At the r2SCAN+rVV10 level, Fm-3m HoS(100) on P4/nmm WO3(001) (remark: this method failed a lab check: work of separation) shows a separation work of 1.87 J/m².

According to r2SCAN+rVV10, cubic KCl (100) grown on orthorhombic BaZnF4 (010) has a separation work of 0.475 J/m², a minimum atom–atom distance between film and substrate of 2.51 Å and a dipole potential step across the interface of -0.543 eV.